Calculated properties

WS2 (space group R-3m) | r²SCAN+D3(BJ) | lattice constant a 3.203 Å | density 7.659 g/cm³ | mean distance to the nearest neighbour 2.416 Å | mean distance from W to its 6 nearest neighbours 2.416 Å [observed: WS2 (tungstenite, P63/mmc): density = 7.732 g/cm³ (calculated from X-ray cell)]
CoIrV (space group P63/mmc), -0.75% biaxial strain in the (0001) plane | HSE06 | lowest optical phonon at the zone centre (negative if imaginary) 136.1 cm⁻¹
Ni2LiIO6 (space group R3) | SevenNet-0 (machine-learned potential) | elastic constant C44 28.85 GPa | Poisson's ratio (Hill average) 0.273 | longitudinal speed of sound in a polycrystal 4.939 km/s | transverse speed of sound in a polycrystal 2.762 km/s | elastic Debye temperature 412.5 K
VHfGe (space group P4/nmm) | r²SCAN-L | density of states within about 0.2 eV of the Fermi level 0.395 states/eV per atom
Pd2Nb3 (space group I4/mmm) | PET-OMat-S (machine-learned potential) | energy of formation -0.23 eV per atom
Ga6In2Se7S (space group P3m1), -0.5% biaxial strain in the (0001) plane | LDA | calculated smallest direct gap 0.633 eV
YHBrI (space group P63mc), at 1 GPa | G0W0+BSE | refractive index at 589 nm with excitons 2.309
SnHfO4 (space group Cmmm), -0.75% biaxial strain in the (100) plane | r²SCAN | lattice constant a 6.791 Å | lattice constant b 6.768 Å | lattice constant c 3.174 Å | density 8.225 g/cm³ | mean distance to the nearest neighbour 2.065 Å | shortest distance from O to its first shell of neighbours 2.063 Å
NbTaLu4K2O12 (space group Cm) | rev-vdW-DF2 (remark: doubtful: it includes the strain energy of another functional's geometry) | energy of mixing from KLu2NbO6 and KLu2TaO6 in the C2/m structure -0.031 meV/atom
ordered Hf0.5Ti0.5Se2 (space group P2/m), at 4 GPa | r²SCAN+D3(BJ) | volume 21.5 Å³ per atom
Zn2AuBa (space group R-3m), on the lattice of BaPdZn2 | r²SCAN (remark: without LO-TO splitting) | top optical phonon 176 cm⁻¹
WNbSi (space group Pnma) | r²SCAN+SOC | density of states within about 0.4 eV of the Fermi level 0.572 states/eV per atom
CuV2CS2 (space group P3m1) | PBEsol (remark: doubtful) | resistivity from phonons at 300 K (in the basal plane) 82.35 μΩ cm | resistivity from phonons at 300 K (along c) 276.6 μΩ cm | electron-phonon coupling constant λ 0.924 | electrons' mean free path at 300 K 1.528 nm
fergusonite NbLuO4 (space group C2/c), +1.6% uniaxial strain along [100] | SCAN+rVV10 | calculated smallest direct gap 4.145 eV
AgCu4Y (space group F-43m) | PBEsol (remark: without LO-TO splitting) | top optical phonon 288 cm⁻¹
Ga2TiZn (space group P4/mmm) | LDA | density of states within about 0.2 eV of the Fermi level 0.259 states/eV per atom | mean Fermi velocity 7.315 10⁵ m/s